Calculations on the (001) surface of MoRu6 (C2/m) (11.9 Å film) with MS1 (remark: doubtful: it includes the strain energy of another functional's geometry) yield a surface energy of 3.2 J/m2.
With DFT-HSE06, we obtain for Rh substituting for Pt (4-fold site) in La2CoPt3Ge4 (C222) (1 in 9) (remark: doubtful: it includes the strain energy of another functional's geometry) a substitution energy of 0.4 eV.
With r2SCAN+SOC, we obtain for a neutral carbon-site vacancy (next to 3 Hf and 3 Nb) in triclinic Hf2Nb2C3 (P-1) (35-site supercell, all Δμ = 0 relative to the elemental phases) (remark: doubtful: it includes the strain energy of another functional's geometry) a formation energy of 2.7 eV.
Calculations on the hexagonal LiO(11-20) surface (P-6m2) (9.3 Å slab) with DFT-r2SCAN yield an electron affinity of 2.2 eV.
With DFT-r2SCAN, we obtain for the trigonal CaAg2S2(11-20) surface (P-3m1) (10.3 Å slab) an electron affinity of 3.6 eV.
Calculations on Ti substituting for Ni in Ba3NiO4 (R-3c) (1 in 4) with BLYP (remark: doubtful: the run may have ended in a false, metastable or unconverged electronic or spin state) yield a largest spin moment on one atom of 1.179 μB.
With HSE12s, we obtain for the (101) surface of Ti4RhPd (P4/mmm) (11.6 Å film) a theoretical band gap of 0.0 eV.
With SOGGA, we obtain for the (11-20) surface of Cs2K2CdP2 (R-3m) (14.4 Å film) a theoretical smallest direct gap of 0.482 eV.
With r2SCAN+D4, we obtain for an aluminum dopant on a zinc site in rhombohedral CdZnTe2 (R3m) (substituted fraction x = 1/7) (remark: doubtful) a substitution energy of 1.1 eV.
With DFT-r2SCAN, we obtain for tetragonal Zr4Au3In (P4/mmm) a lattice constant a of 4.376 Å and a lattice constant c of 8.369 Å.
Calculations on the tetragonal Y2Sb(100) surface (I4/mmm) (4.4 Å slab) with SevenNet-0 (machine-learned potential) yield a surface energy of 0.7 J/m2.
Calculations on monoclinic Ni3Cu4 (C2/m) with PBEsol+DMFT yield a largest lasting moment of a d shell in the paramagnet of 0.344 μB, a largest instantaneous moment of a d shell of 1.001 μB and a mass enhancement of the quasiparticles of 2.130.